Simulation summary

crystal & space group & case & method & result \\
\hline
rhombohedral In$_2$BiSbTe$_6$ & #160 & - & SevenNet-0+D3(BJ) (machine-learned potential) & lowest zone-centre optic mode frequency (negative when imaginary) 14.45 1/cm \\
monoclinic cadmium metastannate & #12 & -3% biaxial strain in the (001) plane, other dimensions held & DFT-PBE & CBM effective mass 0.19 m_e \\
trigonal Ni$_4$SeTe$_3$ & #164 & P-3m1 order with 50% unlike pairs & AM05 & average volume per atom 17.3 Å³ per atom \\
monoclinic AgInO & #15 & - & SevenNet-0 (machine-learned potential) & enthalpy of formation -0.44 eV per atom \\